First-principles data

With r2SCAN meta-GGA, we obtain for c-Si (Fd-3m) at a substitutional Al doping level of 3.9×10²⁰ cm⁻³ (atomic fraction 0.781%) (periodically repeated neutral dopants, lattice constants fixed at the undoped r2SCAN values, no SOC) (remark: not checked against measurements) a doped-to-undoped band velocity ratio at the Fermi surface, corrected for supercell band folding of 0.95, a retained spectral weight (unfolded band, Fermi surface) of 88 %, a proportion of the band's wavefunction weight on Al sites at E = EF of 2.9 % and a percentage contribution of the replaced atom to the undoped band at the Fermi level of 0.8 %.

Calculations on substitutional Sn on Ti sites at the (011) twin boundary in C54 TiSi2 (solute density 0.88 per nm², axis labels chosen so that a < b < c) with RPBE (remark: not checked against measurements) yield a minimum E_seg with respect to an equivalent bulk TiSi2 site (negative if bound) of -0.90 eV.

With scalar-relativistic r²SCAN, we obtain for an isolated Rh⁰–Os⁰ atom pair (lowest-energy state found, separate α and β spatial orbitals) a net number of unpaired spins at a separation of 1.8 Å of 5, a net number of unpaired spins at a separation of 2 Å of 5 and a net number of unpaired spins at a separation of 2.2 Å of 5.

With CCSD(T)//ωB97X-D3(BJ), we obtain for gaseous C2F5I (name: pentafluoroiodoethane) a vertical IP of 10.47 eV and an adiabatic ionization energy of 10.21 eV.